First-principles data

## hexagonal Ru (P63/mmc), unsupported 0.7-nm-thick nanosheet with (10-10) faces, made, 6 atomic layers thick, both surfaces Ru-terminated and cut 0.78 Å above the subsurface layer, top surface covered by an ordered H overlayer of 8.7 atoms nm⁻²
PBEsol on rescaled r²SCAN geometries results
remark: this method missed its lab check on elements' work functions
average work function of the top and bottom surfaces: 5.21 eV

## cubic CoSi (P213), unsupported 0.66-nm-thick nanosheet with (100) faces, made, thickness 12 atomic layers, two mixed Co/Si surfaces, each cut 0.87 Å above the underlying Co/Si layer
DFT (r2SCAN) results
remark: this method missed its lab check on elements' work functions; magnetic here, unlike the bulk, perhaps spuriously
work function Φ: 4.61 eV

## carbon adatom layer on the silicon-terminated NbSi2(10-12) surface, surface cell area 1.53 nm²
rev-vdW-DF2 results
remark: the surface itself rearranges
work function at a coverage of 2.0 per nm²: 4.81 eV
Bader net charge per adsorbed species (mean) at 2.0/nm²: -2.06 e
work function at a coverage of 3.9 per nm²: 4.91 eV
Bader net charge per adsorbed species (mean) at 3.9/nm²: -1.98 e
work function at a coverage of 10.4 per nm²: 4.68 eV
Bader net charge per adsorbed species (mean) at 10.4/nm²: -2.13 e

## CoAl (Pm-3m), free-standing 1.26 nm diameter [111] nanowire, 54 atoms per repeat, as Al27Co27
r²SCAN on rescaled PBEsol geometries results
remark: this method missed its lab check on elements' work functions
work function Φ: 4.72 eV